Computed values

Task: estimate the r2SCAN+rVV10 result for Sc2BaP2 (#139).
Answer: mean atoms-in-molecules (AIM) charge on Ba 1.31 e, mean atoms-in-molecules (AIM) charge on Sc 1.42 e and mean atoms-in-molecules (AIM) charge on P -2.07 e